HfZrO4 (HZO) (space group P2_1), cobalt interstitial defect, ordered alloy | DD-RSH-CAM (remark: this charge state isn't settled) | Co–O nearest-neighbour bond length for charge -2 1.99 Å | Co–O nearest-neighbour bond length for charge -3 1.98 Å